{"compound": "BiAsO4", "space_group": "P21/c", "system": "(111) surface", "method": "DFT-r2SCAN", "surface energy [J/m2]": 0.5}
{"compound": "(221)-oriented Hf4GaSi surface", "space_group": "#124", "method": "DFT-r2SCAN", "surface energy [J/m2]": 2.3}
{"compound": "(010)-oriented MoO3 surface", "space_group": "#60", "method": "DFT-PBEsol", "surface energy [J/m2]": 0.3}
{"compound": "(0001)-oriented Bi2Ge2S5 surface", "space_group": "#164", "method": "r2SCAN+D4", "surface energy [J/m2]": 0.1}
{"compound": "(112)-oriented Cu2PSe3 surface", "space_group": "#44", "method": "DFT-r2SCAN", "surface energy [J/m2]": 0.3}
{"compound": "YCuAs2", "space_group": "P4/nmm", "system": "(101) surface", "method": "DFT-r2SCAN", "surface energy [J/m2]": 1.1}
{"compound": "(011)-oriented La2Rh surface", "space_group": "#62", "method": "DFT-r2SCAN", "surface energy [J/m2]": 0.8}
{"compound": "NaSbS2", "space_group": "C2/m", "system": "(110) surface", "method": "r2SCAN+rVV10", "remark": "perhaps lowered by a distortion", "surface energy [J/m2]": 0.3}
{"compound": "(10-12)-oriented Nb4GaC3 surface", "space_group": "#194", "method": "DFT-r2SCAN", "surface energy [J/m2]": 2.4}
{"compound": "(100)-oriented Na3RuH7 surface", "space_group": "#136", "method": "DFT-r2SCAN", "surface energy [J/m2]": 0.3}
{"compound": "(010)-oriented KSrBAs2O8 surface", "space_group": "#9", "method": "DFT-r2SCAN", "surface energy [J/m2]": 0.8}
{"compound": "(111)-oriented GeBrF3 surface", "space_group": "#36", "method": "r2SCAN+rVV10", "surface energy [J/m2]": 0.1}
{"compound": "(10-13)-oriented Dy2Sc surface", "space_group": "#194", "method": "r2SCAN+rVV10", "surface energy [J/m2]": 1.2}
{"compound": "CsYZnTe3", "space_group": "Cmcm", "system": "(041) surface", "method": "DFT-r2SCAN", "surface energy [J/m2]": 0.3}
{"compound": "(10-10)-oriented Ag3Al surface", "space_group": "#146", "method": "DFT-r2SCAN", "surface energy [J/m2]": 1.2}
{"compound": "(100)-oriented Ca4Ni2RuC5 surface", "space_group": "#12", "method": "DFT-r2SCAN", "surface energy [J/m2]": 1.1}
{"compound": "(110)-oriented Ag2CdGeSe4 surface", "space_group": "#82", "method": "DFT-r2SCAN", "remark": "perhaps lowered by a distortion", "surface energy [J/m2]": 0.4}
{"compound": "(11-2)-oriented Gd2ZrO5 surface", "space_group": "#15", "method": "DFT-r2SCAN", "surface energy [J/m2]": 0.9}
{"compound": "(01-15)-oriented ZrNb2C2 surface", "space_group": "#166", "method": "DFT-r2SCAN", "surface energy [J/m2]": 2.1}
{"compound": "(001)-oriented Y4O4S3 surface", "space_group": "#38", "method": "r2SCAN+rVV10", "surface energy [J/m2]": 1.2}
{"compound": "(211)-oriented Ca2LaAuF8 surface", "space_group": "#139", "method": "DFT-r2SCAN", "remark": "perhaps lowered by a distortion", "surface energy [J/m2]": 0.5}
{"compound": "(11-21)-oriented VFe4Co surface", "space_group": "#156", "method": "DFT-r2SCAN", "surface energy [J/m2]": 2.8}
{"compound": "(20-1)-oriented B4C surface", "space_group": "#8", "method": "DFT-r2SCAN", "remark": "may be polar", "surface energy [J/m2]": 2.9}
{"compound": "(301)-oriented V-phase Nb4Ni4Si7 surface", "system": "spin polarization neglected", "method": "DFT-r2SCAN", "surface energy [J/m2]": 2.1}